(11-20)-oriented AgZn2Ga surface (R3m), 5.8 Å film by DFT-r2SCAN (remark: doubtful: it includes the strain energy of another functional's geometry) => surface energy 0.73 J/m^2